α-NiS (space group P63/mmc, hexagonal) | GGA-PBE | heat of formation: -0.27 eV per atom; vs experimental value: formation enthalpy -92.8 kJ/mol (NiAs type, 298 K)
GeIn2O7Si (space group Cm, monoclinic), biaxially strained by +1.5% in the (001) plane | SCAN | average electron effective mass: 0.31 m_e
SiGe3 (space group P-4m2) | revPBE | computed minimum direct band gap: 0.352 eV
AlCNbTi (space group P-6m2, hexagonal), biaxially strained by -0.5% in the (0001) plane | PET-MAD-S 1.6 (machine-learned potential) | strain energy per atom: 0.681 meV per atom | half-trace of the in-plane stress tensor (compression negative): -1.559 GPa
ordered MgS0.5Se0.5 (space group P-4m2, tetragonal), biaxially strained by +3.6% in the (001) plane | GGA-PBE | strain perpendicular to the (001) plane: -5.384 %
α-Ge3N4 | BLYP | average electron effective mass: 0.25 m_e
S2TeZn3 (space group I-4m2, tetragonal) | HSEsol | computed energy band gap: 1.94 eV
Ti3NbCo8 (space group P-4m2), +2% uniaxial strain along [110] | PET-OMat-S (machine-learned potential) | volume: 12.4 Å^3/atom